DFT results

formula  space group  system  theory  remark  result
CdI2 (cadmium diiodide)  -  neutral missing cadmium atom (V_{Cd}) in a sheet, supercell of 36 atoms  hybrid DFT (HSE06)  -  calculated maximum gap around the Fermi energy 3.155 eV; total magnetization of the cell 2 Bohr magnetons; largest single-site spin moment (m_max) 0.187 Bohr magnetons
Mg2B  No. 164  gallium substitutional on boron (Ga_{B}), site fraction 1/18  MACE-MPA-0 (machine-learned potential)  -  energy of substitution 1.20 eV
Fe5Co  No. 123  copper substitutional on cobalt (Cu_{Co}), site fraction 1/4  DFT-PBEsol  -  cell length a 2.800 Å; unit-cell edge length c 8.421 Å; ⟨dNN⟩ (dopant site, 8-fold coordination) 2.439 Å; relative change in mean atomic volume 0.075 %
GaAl2AsSb2  No. 119  (100) facet, 10.6 Å thin film  r2SCAN+D3(BJ)-ATM  -  electron affinity (EA) 4.22 eV
high-pressure uranic oxide  -  (100) facet, 7.8 Å thin film  MACE-MPA-0 (machine-learned potential)  -  surface formation energy 0.59 J m-2
Y3Rh2Sn  No. 123  -  HISS  -  DOS within ~0.2 eV of EF 0.251 states/eV per atom
PtAg8  I4/mmm  -  vdW-DF3-opt2  doubtful: it includes the strain energy of another functional's geometry  formation enthalpy -0.01 eV per atom
ordered Hf0.25Ti0.75O2  No. 71  -  DFT (r2SCAN)  -  cell length a 6.051 Å; b-axis lattice constant 6.560 Å; unit-cell edge length c 6.613 Å
Nb3TeCl7  No. 164  2D sheet, layer count 2  DFT (LDA)  -  hole effective mass mh* harmonically averaged over directions 2.391 m₀
Pb7S5SeTe  No. 8  neutral missing sulfur atom (V_{S}) (site 2 of 5), supercell of 42 atoms  DFT (r2SCAN)  -  calculated maximum gap around the Fermi energy 0.385 eV; calculated energy separation between the highest filled and lowest empty states 0.305 eV
Sc2Ge2Se5  No. 8  (010) facet, 10.9 Å thin film  HISS  -  valence band maximum below the vacuum level 5.64 eV
CoC4N2H4Cl2  Cmmm  sheet, 2 layers  rVV10  doubtful  electron affinity (EA) 4.31 eV
černýite (copper cadmium tin sulphide)  -  iron substitutional on copper (Fe_{Cu}), site fraction 1/8  DFT (LDA)  doubtful: it includes the strain energy of another functional's geometry  energy of substitution 1.03 eV
In4Al3P4As3  Cm  Sb substituting for P (site 3 of 4), 1 in 12  PET-OMat-S (machine-learned potential)  -  energy of substitution 0.93 eV
BaSrCu2Ge6  No. 38  -  MACE-MPA-0 (machine-learned potential)  -  compression modulus 54 GPa
YNi2Zn  Pmma  Pd substituting for Ni (11-fold site), 6.25% Pd  hybrid DFT (HSE06)  -  DOS within ~0.4 eV of EF 0.473 states/eV per atom
Sc2AgGa  Fm-3m  -  HISS  -  DOS within ~0.4 eV of EF 0.420 states/eV per atom
MoNi2Zn  -  (110) slab, ≈7 Å thick, Mo → Cr substitution at the outermost Mo sites  DFT-PBEsol  -  DOS within ~0.2 eV of EF 0.787 states/eV per atom; spin polarization near the Fermi level 18.56 %; largest single-site spin moment (m_max) 2.688 Bohr magnetons
Mg2TiO4 (dimagnesium titanate)  No. 55  neutral missing titanium atom (V_{Ti}), supercell of 28 atoms  optPBE-vdW  -  calculated maximum gap around the Fermi energy 1.651 eV; calculated energy separation between the highest filled and lowest empty states 0.000 eV
InAlS2  Pnma  neutral S vacancy (3-fold site), 32-atom cell  rVV10  -  calculated maximum gap around the Fermi energy 0.583 eV; calculated energy separation between the highest filled and lowest empty states 0.583 eV
Ru4Rh3  No. 176  (0001) facet, 6.4 Å thin film  DFT (r2SCAN)  -  DOS within ~0.2 eV of EF 1.601 states/eV per atom
Ga2Al3PAs4  R3m  (11-20) surface, 6.0 Å film  DFT (r2SCAN)  -  surface formation energy 0.88 J m-2
CoNi6Sb  P4/mmm  neutral Ni-on-Co antisite, 32-atom cell, from the pure elements  DFT-PBEsol  -  formation energy -0.06 eV
corundum-type divanadium trioxide  -  tin substitutional on vanadium (Sn_{V}), site fraction 1/16  hybrid DFT (HSE06)  -  DOS within ~0.4 eV of EF 0.005 states/eV per atom; total magnetization of the cell 31 Bohr magnetons; largest single-site spin moment (m_max) 1.971 Bohr magnetons